Within r2SCAN+rVV10, tetragonal CuCl (copper chloride) (I-4, #82) is found to have a field gradient Vzz at Cu of 5.42 10²¹ V/m², an asymmetry η of the gradient at Cu of 0.20, a quadrupole resonance frequency of ⁶³Cu of 14.50 MHz and a quadrupole coupling of ⁶³Cu of 28.81 MHz.